Simulation summary

Q: What does r2SCAN give for a dilute Cu solute in rock-salt ZrC [Fm-3m]?
A: The relaxation volume of the Cu solute is 9.8 Å^3.